PET-OMAD-S (machine-learned potential) gives MgAl2Se4 [I-42m] a Voigt–Reuss–Hill shear modulus of 18.38 GPa, a modulus of elasticity (Hill average) of 47.51 GPa, a C11 of 59.00 GPa, a C12 of 44.47 GPa, a C13 of 23.99 GPa and a C33 of 49.47 GPa.

SevenNet-l3i5 (machine-learned potential) predicts that B1 Cu1 Hg1 S4 Zn1 [I4̄] has a Voigt–Reuss–Hill shear modulus of 28.14 GPa, a modulus of elasticity (Hill average) of 74.70 GPa, a C11 of 102.6 GPa, a C12 of 61.49 GPa, a C13 of 59.01 GPa and a C33 of 87.80 GPa.

SevenNet-l3i5+D3(BJ) (machine-learned potential) gives ordered InSiTe₁.₅S₁.₅ [Cm] a Voigt–Reuss–Hill shear modulus of 14.51 GPa, a modulus of elasticity (Hill average) of 37.03 GPa, a highest zone-center phonon frequency of the computed cell of 541.0 cm-1, a formation energy referenced to the P3̄1m phases of InSiTe₃ and InSiS₃ of -1.548 meV/atom and a Poisson's ratio (Voigt–Reuss–Hill average) of 0.276.

EAM (force field) predicts that Al5 Co1 Ti1 [P4/mmm] (remark: doubtful: it relaxed to a cell whose proportions differ from the given one's by over 8%) has a Voigt–Reuss–Hill shear modulus of 21.22 GPa, a modulus of elasticity (Hill average) of 58.34 GPa, a C11 of 102.2 GPa, a C12 of 69.88 GPa, a C13 of 66.70 GPa and a C33 of 89.75 GPa.

PET-OMat-S (machine-learned potential) predicts that Al3 Fe1 Mn5 [Fmm2] has a Voigt–Reuss–Hill shear modulus of 123.6 GPa, a modulus of elasticity (Hill average) of 302.4 GPa, a highest zone-center phonon frequency of the computed cell of 378.1 cm-1, a formation energy referenced to the I4/mmm phases of Mn₂Al and Fe₂Al of 19.56 meV/atom, a Poisson's ratio (Voigt–Reuss–Hill average) of 0.224 and a polycrystalline longitudinal sound velocity of 7.250 km/s.

PET-MAD-S 1.6 (machine-learned potential) predicts that Cl4 K1 Pd1 Rb1 [Pmmm] has a Voigt–Reuss–Hill shear modulus of 10.96 GPa, a modulus of elasticity (Hill average) of 26.74 GPa, a highest zone-center phonon frequency of the computed cell of 312.4 cm-1, a Poisson's ratio (Voigt–Reuss–Hill average) of 0.220, a polycrystalline longitudinal sound velocity of 3.263 km/s and an aggregate shear-wave velocity V_S of 1.955 km/s.

SevenNet-0 (machine-learned potential) predicts that Ag1 B1 Mg1 O3 [P1̄] has a Voigt–Reuss–Hill shear modulus of 33.09 GPa, a modulus of elasticity (Hill average) of 89.52 GPa, a Poisson's ratio (Voigt–Reuss–Hill average) of 0.352, a polycrystalline longitudinal sound velocity of 5.598 km/s, an aggregate shear-wave velocity V_S of 2.672 km/s and a Debye characteristic temperature from elastic data of 397.5 K.

PET-OMAD-S (machine-learned potential) gives Hf1 O8 Si1 Sn2 [Cmm2] a Voigt–Reuss–Hill shear modulus of 106.3 GPa, a modulus of elasticity (Hill average) of 273.6 GPa, a Poisson's ratio (Voigt–Reuss–Hill average) of 0.287, a polycrystalline longitudinal sound velocity of 7.057 km/s, an aggregate shear-wave velocity V_S of 3.854 km/s and a Debye characteristic temperature from elastic data of 574.3 K.

PET-OMat-S (machine-learned potential) predicts that As1 Sb1 Sn1 Zn1 [R3m] has a Voigt–Reuss–Hill shear modulus of 19.33 GPa, a modulus of elasticity (Hill average) of 49.95 GPa, a C11 of 79.48 GPa, a C12 of 25.88 GPa, a C13 of 19.17 GPa and a C33 of 73.70 GPa.

PET-OMAD-S (machine-learned potential) predicts that Ge4 Pb3 Sn5 [P3m1] has a Voigt–Reuss–Hill shear modulus of 16.97 GPa, a modulus of elasticity (Hill average) of 44.76 GPa, a C11 of 64.12 GPa, a C12 of 31.30 GPa, a C13 of 25.37 GPa and a C33 of 78.28 GPa.

SevenNet-0 (machine-learned potential) predicts that Ni2 Pt2 V1 [C2/m] (remark: doubtful: it relaxed to a cell whose proportions differ from the given one's by over 8%) has a Voigt–Reuss–Hill shear modulus of 46.10 GPa, a modulus of elasticity (Hill average) of 128.9 GPa, a Poisson's ratio (Voigt–Reuss–Hill average) of 0.398, a polycrystalline longitudinal sound velocity of 4.363 km/s, an aggregate shear-wave velocity V_S of 1.797 km/s and a Debye characteristic temperature from elastic data of 257.5 K.

SevenNet-0 (machine-learned potential) gives N1 O1 Zr3 [R32] a Voigt–Reuss–Hill shear modulus of 53.88 GPa, a modulus of elasticity (Hill average) of 144.5 GPa, a C11 of 230.4 GPa, a C12 of 107.2 GPa, a C13 of 121.4 GPa and a C33 of 203.6 GPa.

PET-OMat-S (machine-learned potential) gives Nb1 Ru4 Ti3 [P4/mmm] a Voigt–Reuss–Hill shear modulus of 95.41 GPa, a modulus of elasticity (Hill average) of 248.8 GPa, a C11 of 364.3 GPa, a C12 of 118.8 GPa, a C13 of 148.2 GPa and a C33 of 347.0 GPa.

PBEsol predicts that As1 Ca2 N1 Sr1 [P4/mmm] has a Voigt–Reuss–Hill shear modulus of 50.01 GPa, a modulus of elasticity (Hill average) of 117.6 GPa, a C11 of 140.8 GPa, a C12 of 28.38 GPa and a C13 of 17.23 GPa.

PET-OMat-S (machine-learned potential) gives Mo1 Ni1 W2 [P4/mmm] a Voigt–Reuss–Hill shear modulus of 66.54 GPa, a modulus of elasticity (Hill average) of 184.0 GPa, a C11 of 292.5 GPa, a C12 of 236.9 GPa, a C13 of 250.9 GPa and a C33 of 283.1 GPa.

PET-MAD-S 1.6 (machine-learned potential) gives Au2 Ti1 [P4/nmm] a Voigt–Reuss–Hill shear modulus of 39.05 GPa, a modulus of elasticity (Hill average) of 106.4 GPa, a C11 of 142.5 GPa, a C12 of 122.8 GPa, a C13 of 112.8 GPa and a C33 of 179.7 GPa.

PBEsol predicts that CaCl₂ (calcium chloride) [Pbcn] has a Voigt–Reuss–Hill shear modulus of 10.44 GPa, a modulus of elasticity (Hill average) of 28.09 GPa, an energy difference ΔE with respect to the Pnnm phase of -1.34 meV/atom, a Poisson's ratio (Voigt–Reuss–Hill average) of 0.346 and a polycrystalline longitudinal sound velocity of 4.413 km/s.

PBEsol predicts that cotunnite-type calcium hydride [Pnma] has a Voigt–Reuss–Hill shear modulus of 35.02 GPa, a modulus of elasticity (Hill average) of 85.23 GPa, a Poisson's ratio (Voigt–Reuss–Hill average) of 0.217, a polycrystalline longitudinal sound velocity of 6.892 km/s and an aggregate shear-wave velocity V_S of 4.144 km/s.

PET-OMat-S (machine-learned potential) gives C1 N1 Nb2 Ru2 [Pm] a Voigt–Reuss–Hill shear modulus of 85.56 GPa, a modulus of elasticity (Hill average) of 228.9 GPa, a Poisson's ratio (Voigt–Reuss–Hill average) of 0.338, a polycrystalline longitudinal sound velocity of 6.165 km/s, an aggregate shear-wave velocity V_S of 3.053 km/s and a Debye characteristic temperature from elastic data of 439.8 K.

PET-OMat-S (machine-learned potential) predicts that FePtF6 [R-3] has a Voigt–Reuss–Hill shear modulus of 21.22 GPa, a modulus of elasticity (Hill average) of 52.01 GPa, a C11 of 50.73 GPa, a C12 of 7.17 GPa, a C13 of 29.92 GPa and a C33 of 72.25 GPa.

PBEsol gives Na2 P2 Th1 [P3̄m1] a Voigt–Reuss–Hill shear modulus of 31.31 GPa, a modulus of elasticity (Hill average) of 77.63 GPa, a C11 of 109.4 GPa, a C12 of 33.05 GPa and a C13 of 29.99 GPa.

PET-MAD-S 1.6 (machine-learned potential) gives Cs1 Li1 Na1 S4 Ta1 [I4̄] a Voigt–Reuss–Hill shear modulus of 10.29 GPa, a modulus of elasticity (Hill average) of 27.18 GPa, a highest zone-center phonon frequency of the computed cell of 429.1 cm-1, a formation energy referenced to the I4̄2m phases of CsNa₂TaS₄ and CsLi₂TaS₄ of -9.795 meV/atom, a Poisson's ratio (Voigt–Reuss–Hill average) of 0.321 and a polycrystalline longitudinal sound velocity of 3.330 km/s.

PBEsol predicts that CsKOsO4 [I-4] has a Voigt–Reuss–Hill shear modulus of 4.01 GPa, a modulus of elasticity (Hill average) of 11.09 GPa, a C11 of 27.28 GPa, a C12 of 11.75 GPa and a C13 of 11.44 GPa.

SevenNet-l3i5 (machine-learned potential) gives Ba2 O9 Sn2 Sr1 Ti1 [P3̄m1] a Voigt–Reuss–Hill shear modulus of 91.78 GPa, a modulus of elasticity (Hill average) of 228.5 GPa, a C11 of 274.0 GPa, a C12 of 88.71 GPa, a C13 of 86.22 GPa and a C33 of 271.5 GPa.

PET-OMAD-S (machine-learned potential) predicts that ordered Ga₀.₇₅Al₀.₂₅P₀.₅Sb₀.₅ [Cmm2] has a Voigt–Reuss–Hill shear modulus of 33.71 GPa, a modulus of elasticity (Hill average) of 85.65 GPa, a Poisson's ratio (Voigt–Reuss–Hill average) of 0.270, an empirically predicted hardness H_V of 5.090 GPa, a polycrystalline longitudinal sound velocity of 4.793 km/s and an aggregate shear-wave velocity V_S of 2.689 km/s.

SevenNet-l3i5 (machine-learned potential) predicts that CaInGeH [P3m1] (remark: doubtful: it relaxed to a cell whose proportions differ from the given one's by over 8%) has a Voigt–Reuss–Hill shear modulus of 13.50 GPa, a modulus of elasticity (Hill average) of 36.56 GPa, a C11 of 74.98 GPa, a C12 of 35.66 GPa, a C13 of 30.06 GPa and a C33 of 47.31 GPa.

r2SCAN predicts that Ge3 O8 Ti1 [Pmmm] has a Voigt–Reuss–Hill shear modulus of 135.0 GPa, a modulus of elasticity (Hill average) of 342.2 GPa, a Poisson's ratio (Voigt–Reuss–Hill average) of 0.267, a polycrystalline longitudinal sound velocity of 8.674 km/s and an aggregate shear-wave velocity V_S of 4.890 km/s.

MACE-MPA-0 (machine-learned potential) predicts that Sc6GaN7 [Immm] has a Voigt–Reuss–Hill shear modulus of 139.6 GPa, a modulus of elasticity (Hill average) of 337.6 GPa, a Poisson's ratio (Voigt–Reuss–Hill average) of 0.209, a polycrystalline longitudinal sound velocity of 9.075 km/s, an aggregate shear-wave velocity V_S of 5.502 km/s and a Debye characteristic temperature from elastic data of 807.8 K.

PET-OMat-S (machine-learned potential) gives Al1 C2 Ti2 V1 [P6₃mc] a Voigt–Reuss–Hill shear modulus of 121.7 GPa, a modulus of elasticity (Hill average) of 292.2 GPa, a C11 of 336.2 GPa, a C12 of 86.59 GPa, a C13 of 84.13 GPa and a C33 of 286.8 GPa.

SevenNet-l3i5+D3(BJ) (machine-learned potential) predicts that CdV2O6 [Amm2] has a Voigt–Reuss–Hill shear modulus of 8.42 GPa, a modulus of elasticity (Hill average) of 23.85 GPa, a Poisson's ratio (Voigt–Reuss–Hill average) of 0.416, a polycrystalline longitudinal sound velocity of 4.221 km/s, an aggregate shear-wave velocity V_S of 1.603 km/s and a Debye characteristic temperature from elastic data of 208.7 K.

PET-OMAD-S (machine-learned potential) predicts that Mg1 Pb4 Se4 Te1 [I4/m] has a Voigt–Reuss–Hill shear modulus of 21.59 GPa, a modulus of elasticity (Hill average) of 55.88 GPa, a C11 of 98.35 GPa, a C12 of 25.44 GPa, a C13 of 10.70 GPa and a C33 of 116.9 GPa.

PET-OMAD-S (machine-learned potential) predicts that In2BiP [P-4m2] has a Voigt–Reuss–Hill shear modulus of 16.70 GPa, a modulus of elasticity (Hill average) of 44.72 GPa, a highest zone-center phonon frequency of the computed cell of 276.4 cm-1, a formation energy referenced to the F4̄3m phases of InP and InBi of 67.71 meV/atom, a Poisson's ratio (Voigt–Reuss–Hill average) of 0.339 and a polycrystalline longitudinal sound velocity of 3.305 km/s.